Computed values

Compound & Symmetry & Case & Functional & Strain energy [meV atom⁻¹] & Shear stress [GPa] \\
\hline
L12 Au$_{3}$Cu & - & [110]–[001] shear strain: +3.6% & MS1 & 1.572 & 1.423 \\
As$_{2}$B$_{3}$Sb & I-4m2 & [001]–[110] shear strain: +6.75% & SCAN & 28.86 & 9.102 \\